r2SCAN+U predicts that calcium iron tin oxide (Ca₃Fe₆Sn₂O₁₆) (Pm, no. 6) has an enthalpy of formation of -2.1 eV atom⁻¹.
r2SCAN gives Sr2Ni3N2 (Cmce) an enthalpy of formation of -0.5 eV atom⁻¹.
r2SCAN+rVV10 gives Pu3Br3Cl4 (I-43d) an enthalpy of formation of -2.3 eV atom⁻¹.
r2SCAN gives BCsN₂Na₂ (I4/mmm, no. 139) an enthalpy of formation of -0.6 eV atom⁻¹.
r2SCAN+rVV10 predicts that cesium rubidium plutonium bromide (CsRb₂PuBr₅) (Immm, no. 71) has an enthalpy of formation of -1.9 eV atom⁻¹.
r2SCAN gives thulium ruthenium silicide (TmRuSi) (Pnma, no. 62) an enthalpy of formation of -0.9 eV atom⁻¹.
r2SCAN gives the La-Mg-In compound LaMgIn₃ (I4̄m2, no. 119) an enthalpy of formation of -0.5 eV atom⁻¹.
r2SCAN gives the Sc-Fe-Rh compound ScFeRh₂ (P4/mmm, no. 123) an enthalpy of formation of -0.6 eV atom⁻¹.
r2SCAN predicts that La2CoAgZn (P4/mmm) has an enthalpy of formation of -0.1 eV atom⁻¹.
r2SCAN gives CGaNTi₃ (P3̄m1, no. 164) an enthalpy of formation of -1.2 eV atom⁻¹.
r2SCAN gives the Mg-Zn-Ga compound MgZn₄Ga₄ (I4/mmm, no. 139) an enthalpy of formation of 0.0 eV atom⁻¹.
r2SCAN+rVV10 gives strontium magnesium selenide (Sr₂MgSe₃) (Pnma, no. 62) an enthalpy of formation of -2.0 eV atom⁻¹.
r2SCAN+rVV10 gives Rb₃SSe₂ (P6̄2m, no. 189) an enthalpy of formation of -1.1 eV atom⁻¹.
r2SCAN+rVV10 gives Ba2TeS (R3m) an enthalpy of formation of -2.2 eV atom⁻¹.
r2SCAN+U gives MnO₃Se (P2₁/c, no. 14) an enthalpy of formation of -1.4 eV atom⁻¹. Experimentally, MnO3Se (amorphous) has a formation enthalpy of -165.9 kcal/mol, or -1.439 eV/atom (298 K, solution calorimetry).
r2SCAN+U predicts that manganese zirconium oxide (MnZrO₃) (P6₃cm, no. 185) has an enthalpy of formation of -3.1 eV atom⁻¹.
r2SCAN predicts that bismuth cadmium zirconium oxide (BiCd₂ZrO₆) (R3, no. 146) has an enthalpy of formation of -1.9 eV atom⁻¹.
r2SCAN gives LaNi2PN (Cmcm) an enthalpy of formation of -0.9 eV atom⁻¹.
r2SCAN predicts that the Fe-Co-Ga compound Fe₃Co₃Ga₂ (Pmmm, no. 47) has an enthalpy of formation of -0.2 eV atom⁻¹.
r2SCAN gives the La-Y-Rh-Sn compound LaYRh₄Sn₂ (P6̄m2, no. 187) an enthalpy of formation of -0.8 eV atom⁻¹.
r2SCAN gives the Sc-Co-Rh-In compound Sc₅Co₂RhIn₂ (P4/mbm, no. 127) an enthalpy of formation of -0.5 eV atom⁻¹.
r2SCAN predicts that the Sc-Zr-Rh-Au compound ScZrRhAu (P4mm, no. 99) has an enthalpy of formation of -0.8 eV atom⁻¹.
r2SCAN gives copper cobalt sulfide (Cu₄CoS₄) (I4̄2m, no. 121) an enthalpy of formation of -0.3 eV atom⁻¹.
r2SCAN+rVV10 gives lanthanum zinc arsenide (LaZn₃As₃) (P6₃/m, no. 176) an enthalpy of formation of -0.7 eV atom⁻¹.
r2SCAN predicts that Nd4Ge3S12 (R3c) has an enthalpy of formation of -1.5 eV atom⁻¹.
r2SCAN predicts that the Y-Pd-In compound Y₂Pd₉In (P4/mmm, no. 123) has an enthalpy of formation of -0.7 eV atom⁻¹.
r2SCAN+rVV10 gives CaGeTe₂ (Pm, no. 6) an enthalpy of formation of -1.0 eV atom⁻¹.
r2SCAN predicts that the Ca-Mg compound Ca₇Mg (Fm3̄m, no. 225) has an enthalpy of formation of 0.0 eV atom⁻¹.
r2SCAN gives ThCd2Sn (P4/mmm) an enthalpy of formation of -0.3 eV atom⁻¹.
r2SCAN+U gives cobalt americium oxide (Co₄AmO₈) (C2/m, no. 12) an enthalpy of formation of -1.5 eV atom⁻¹.
r2SCAN predicts that rubidium manganese hafnium sulfide (RbMnHfS₃) (Cmcm, no. 63) has an enthalpy of formation of -1.5 eV atom⁻¹.
r2SCAN predicts that the Ca-Ag-Au-Zn compound Ca₂AgAu₄Zn₃ (P4̄m2, no. 115) has an enthalpy of formation of -0.5 eV atom⁻¹.